formula & space group & theory & result \\
\hline
IrCu4Zn5 & P4/mmm & r2SCAN meta-GGA & interband ε2 (0.5 eV) 100; interband ε2 (0.75 eV) 52; interband ε2 (1 eV) 34; interband ε2 (1.25 eV) 21; interband ε2 (1.5 eV) 14; interband ε2 (2 eV) 8.6 \\
NiPdPt & Cmcm, #63 & r2SCAN meta-GGA & interband ε2 (0.5 eV) 94; interband ε2 (0.75 eV) 72; interband ε2 (1 eV) 57; interband ε2 (1.25 eV) 48; interband ε2 (1.5 eV) 38; interband ε2 (2 eV) 22 \\
NaAuSn & Pnma & r2SCAN meta-GGA & interband ε2 (3 eV) 9.2; interband ε2 (5 eV) 3.8 \\
Ir2SnSb & Pmc21, #26 & r2SCAN meta-GGA & interband ε2 (0.5 eV) 13; interband ε2 (0.75 eV) 15; interband ε2 (1 eV) 37; interband ε2 (1.25 eV) 31; interband ε2 (1.5 eV) 27; interband ε2 (2 eV) 19 \\
Ta2NbRh & P42/mmc & r2SCAN meta-GGA & interband ε2 (0.5 eV) 83; interband ε2 (0.75 eV) 71; interband ε2 (1 eV) 53; interband ε2 (1.25 eV) 50; interband ε2 (1.5 eV) 47; interband ε2 (2 eV) 39 \\
BaNi5InP2 & P4/mmm, #123 & r2SCAN meta-GGA & interband ε2 (3 eV) 5.6; interband ε2 (5 eV) 6.3 \\
NaCl-type CdTe & - & r2SCAN+rVV10 & interband ε2 (3 eV) 21; interband ε2 (5 eV) 8.0 \\
La2Ni3CuSi4 & P-4m2, #115 & r2SCAN meta-GGA & interband ε2 (0.5 eV) 53; interband ε2 (0.75 eV) 38; interband ε2 (1 eV) 27; interband ε2 (1.25 eV) 17; interband ε2 (1.5 eV) 14; interband ε2 (2 eV) 12 \\
Ca2Ag3Ge2 & C2/m, #12 & r2SCAN meta-GGA & interband ε2 (0.5 eV) 42; interband ε2 (0.75 eV) 34; interband ε2 (1 eV) 35; interband ε2 (1.25 eV) 24; interband ε2 (1.5 eV) 23; interband ε2 (2 eV) 16 \\
cubic Laves phase PrPt2 & - & r2SCAN meta-GGA & interband ε2 (0.5 eV) 56; interband ε2 (0.75 eV) 60; interband ε2 (1 eV) 56; interband ε2 (1.25 eV) 28; interband ε2 (1.5 eV) 30; interband ε2 (2 eV) 30 \\
MgRhPdZn & F-43m, #216 & r2SCAN meta-GGA & interband ε2 (3 eV) 11; interband ε2 (5 eV) 6.0 \\
BaTiSe3 & Cmc21, #36 & r2SCAN+rVV10 & interband ε2 (0.5 eV) 4.9; interband ε2 (0.75 eV) 14; interband ε2 (1 eV) 5.0; interband ε2 (1.25 eV) 3.3; interband ε2 (1.5 eV) 4.0; interband ε2 (2 eV) 9.1 \\